Simulation summary

Formula; Functional; Remark; Work of separation W_sep [J m⁻²]
P6/mmm NbAu2(10-10) on Pm-3m SrMnO3(111); r²SCAN+rVV10; this method failed a lab check: work of separation; 3.58